Computed values

CoZrHfSi$_{2}$ (I-4m2), (100) surface, 7.6 Å film by PET-OMat-S (machine-learned potential) => surface energy γ 1.66 J m-2
PdNa$_{2}$H$_{4}$ (I4/mmm), (100) surface, 13.1 Å film by GGA-PBEsol => surface energy γ 0.35 J m-2
In4AlP2Sb3 (Imm2), (010) surface, 6.6 Å film by r²SCAN => surface energy γ 0.59 J m-2
Y$_{3}$Sb$_{2}$Se (P-3m1), (11-20) surface, 6.4 Å film by GGA-PBEsol => surface energy γ 1.14 J m-2
CuCa$_{3}$N$_{2}$O (P4/mmm), (110) surface, 4.9 Å film by HSE (remark: doubtful: it includes the strain energy of another functional's geometry) => surface energy γ 0.67 J m-2
AuTa$_{3}$ (P4/mmm), (110) surface, 4.8 Å film by r²SCAN => surface energy γ 2.16 J m-2
GaCuZr (F-43m), (110) surface, 12.5 Å film by DFT-LDA (remark: doubtful: it includes the strain energy of another functional's geometry) => surface energy γ 2.20 J m-2
Sn$_{4}$CuTi (P4/mcc), (101) surface, 6.3 Å film by HSE (remark: doubtful: it includes the strain energy of another functional's geometry) => surface energy γ 0.65 J m-2
HgNa$_{2}$F$_{4}$ (C2/m), (010) surface, 6.8 Å film by BEEF-vdW (remark: doubtful: it includes the strain energy of another functional's geometry) => surface energy γ 0.43 J m-2
Rh$_{4}$FeSi$_{2}$ (R-3m), (0001) surface, 6.6 Å film by r²SCAN (remark: doubtful: it includes the strain energy of another functional's geometry) => surface energy γ 1.86 J m-2
GaAg$_{2}$Ca (Pnma), (100) surface, 11.6 Å film by r²SCAN => surface energy γ 0.94 J m-2
Pd$_{4}$TaMg$_{3}$ (P4/mmm), (110) surface, 4.1 Å film by HSE (remark: doubtful: it includes the strain energy of another functional's geometry) => surface energy γ 1.46 J m-2
PbLiCsSe$_{2}$ (C2/m), (110) surface, 8.6 Å film by PBEsol+D3 (remark: doubtful: it includes the strain energy of another functional's geometry) => surface energy γ 0.33 J m-2
Al$_{3}$PAs$_{2}$ (I-4m2), (100) surface, 7.9 Å film by GGA-PBEsol => surface energy γ 0.85 J m-2
BiSnNi (R-3m), (11-20) surface, 4.2 Å film by r²SCAN => surface energy γ 0.61 J m-2
TaNb2W3 (P4/mmm), (110) surface, 6.8 Å film by r²SCAN+SOC => surface energy γ 3.05 J m-2
AlGaPSb (Cm), (010) surface, 10.2 Å film by r²SCAN+rVV10 => surface energy γ 0.70 J m-2
Ga$_{2}$IrCr (Fm-3m), (110) surface, 10.7 Å film by r²SCAN (remark: doubtful: it includes the strain energy of another functional's geometry) => surface energy γ 1.08 J m-2
V3Mo3Si2 (R32), (10-10) surface, 7.8 Å film by r²SCAN+D3(BJ) => surface energy γ 3.50 J m-2
LiC$_{2}$HO$_{2}$ (P-1), (010) surface, 9.4 Å film by r²SCAN+rVV10 (remark: doubtful: it includes the strain energy of another functional's geometry) => surface energy γ 0.42 J m-2
Mo2CoB2 (Immm), (100) surface, 11.0 Å film by MS-PBEl (remark: doubtful: it includes the strain energy of another functional's geometry) => surface energy γ 4.07 J m-2
NiPd$_{5}$ (R32), (10-10) surface, 6.7 Å film by vdW-DF2 (remark: doubtful: it includes the strain energy of another functional's geometry) => surface energy γ 1.15 J m-2
In$_{3}$AgAu$_{6}$ (P2$_{1}$/m), (100) surface, 8.2 Å film by r²SCAN => surface energy γ 0.67 J m-2
C40 TiSi2 (P6222), (11-20) surface, 6.2 Å film by HSE (remark: doubtful: it includes the strain energy of another functional's geometry) => surface energy γ 1.99 J m-2